{"compound": "tetragonal PrAuBi2", "space_group": "P4/nmm", "method": "the free ion's multiplets", "free f ion's effective moment at 300 K [μB]": 3.6}
{"compound": "monoclinic Eu(OH)2I", "space_group": "P21/m", "method": "the free ion's multiplets", "free f ion's effective moment at 300 K [μB]": 3.1}
{"compound": "EuHfSbO6", "space_group": "P312", "method": "the free ion's multiplets", "free f ion's effective moment at 300 K [μB]": 3.1}
{"compound": "rhombohedral Ba2Ce2Th3O11", "space_group": "R-3m", "method": "the free ion's multiplets", "free f ion's effective moment at 300 K [μB]": 2.6}